Formula; Case; Method; Remark; Al 2p chemical shift relative to the same atom in the absence of the defect [eV]
Al2O3-covered Al0.25Ga0.75N(0001); "Al atom (bonded to 3 N at 1.87 to 1.93 Å; 1.9 Å from the defect's centre; 3.5 Å into the Al0.25Ga0.75N from the interface at the Ga face (0001) of Al0.25Ga0.75N) at an N vacancy (charge 0; spin moment 1 μB; 4.0 Å into the Al0.25Ga0.75N from the interface at the Ga face (0001) of Al0.25Ga0.75N) in a stack"; PBEsol ΔSCF on HSE06 geometries; "atoms' shifts narrowly missed their lab check; one small model of the interface; the glass has partly ordered; the mean of any spin-split line; includes a move of the unpaired electrons, which photoemission may not show; the frozen core made Al's shifts 12% off in test molecules"; 0.07